DFT results

Within r2SCAN meta-GGA, trigonal copper indium gallium oxide (Cu2InGaO4) (space group P-3m1) is found to have a √⟨u²⟩ per Cartesian component for Cu at 0 K of 0.050 Å, a √⟨u²⟩ per Cartesian component for In at 0 K of 0.033 Å, a √⟨u²⟩ per Cartesian component for Ga at 0 K of 0.038 Å and a √⟨u²⟩ per Cartesian component for O at 0 K of 0.052 Å.
cubic Ga4As3N (space group P-43m) was studied in r2SCAN meta-GGA, where its √⟨u²⟩ per Cartesian component for Ga at 0 K equals 0.042 Å, its √⟨u²⟩ per Cartesian component for As at 0 K equals 0.039 Å and its √⟨u²⟩ per Cartesian component for N at 0 K equals 0.055 Å.
orthorhombic titanium ruthenium silicide (TiRuSi) (space group Pnma) was studied in r2SCAN meta-GGA, where its √⟨u²⟩ per Cartesian component for Ti at 0 K equals 0.045 Å, its √⟨u²⟩ per Cartesian component for Ru at 0 K equals 0.032 Å and its √⟨u²⟩ per Cartesian component for Si at 0 K equals 0.046 Å.
Within r2SCAN+U, MnSc2TeO8 (space group Cmmm) is found to have a √⟨u²⟩ per Cartesian component for Mn at 0 K of 0.035 Å, a √⟨u²⟩ per Cartesian component for Sc at 0 K of 0.040 Å, a √⟨u²⟩ per Cartesian component for Te at 0 K of 0.027 Å and a √⟨u²⟩ per Cartesian component for O at 0 K of 0.054 Å.
C11b MoSi2 was studied in r2SCAN meta-GGA, where its √⟨u²⟩ per Cartesian component for Mo at 0 K equals 0.028 Å and its √⟨u²⟩ per Cartesian component for Si at 0 K equals 0.045 Å.
Within r2SCAN meta-GGA, SrAl2Si2O8 (space group P-3c1) is found to have a √⟨u²⟩ per Cartesian component for Sr at 0 K of 0.043 Å, a √⟨u²⟩ per Cartesian component for Al at 0 K of 0.044 Å, a √⟨u²⟩ per Cartesian component for Si at 0 K of 0.041 Å and a √⟨u²⟩ per Cartesian component for O at 0 K of 0.058 Å.
Within r2SCAN meta-GGA, SrCaAl4O8 (space group Imm2) is found to have a √⟨u²⟩ per Cartesian component for Sr at 0 K of 0.046 Å, a √⟨u²⟩ per Cartesian component for Ca at 0 K of 0.048 Å, a √⟨u²⟩ per Cartesian component for Al at 0 K of 0.044 Å and a √⟨u²⟩ per Cartesian component for O at 0 K of 0.059 Å.
Within r2SCAN meta-GGA, orthorhombic BaTe2O6 (space group Cmcm) is found to have a √⟨u²⟩ per Cartesian component for Ba at 0 K of 0.044 Å, a √⟨u²⟩ per Cartesian component for Te at 0 K of 0.031 Å and a √⟨u²⟩ per Cartesian component for O at 0 K of 0.060 Å.